Q: What does r2SCAN give for an In atom (bonded to 5 O; to 6 O without the defect; 2.21 Å from the defect) at an O vacancy (charge 0; the missing O was bonded to 2 In and 1 Ga; nearest metals In at 1.4 Å, Ga at 1.7 Å, In at 2.2 Å, Ga at 3.7 Å and Ga at 3.7 Å) in InGaZnO$_4$ (amorphous) (remark: not checked against measurements; a learned potential made the glass; with the core hole its sign may differ)?
A: The In 1s binding energy shift in the initial-state approximation, relative to the In mean in the pristine film is 0.14 eV and the initial-state In 1s core-level binding energy shift relative to the same atom in the defect-free structure is 0.63 eV.